transition-state theory on rev-vdW-DF2//r2SCAN+rVV10 (no better than guessing on published processes) run on bare Cu(111) surface versus the β-Si3N4(0001) surface with 6.0 OH per nm² and 6.0 NH per nm², initial uptake of HfCl4 after the inhibitor acetic acid (100 Pa; a layer with a one-molecule gap in each cell wherever it stays), P_prec = 10 Pa (remark: this method missed its lab check on sticking probabilities; first steps on ideal surfaces, not a film's selectivity; the slab has a lower form; this approach missed its lab check on selectivity; uptake on Cu(111) is rough; uptake on hydroxylated Si3N4 may be too low) finished: log10 of the uptake rate on Cu(111) over that on hydroxylated Si3N4 (250 °C) = 8.4